First-principles data

Q: What does r2SCAN give for an iron atom occupying an aluminum lattice site in monoclinic ordered In0.125Al0.875N (Cm) (an ordered alloy, on the 2a site with 4 N neighbours at a mean 1.91 Å)?
A: The on-site magnetic moment of Fe in the 0 charge state, integrated over the PAW sphere is 3.90 μ_B and the on-site magnetic moment of Fe in the -1 charge state, integrated over the PAW sphere is 3.44 μ_B.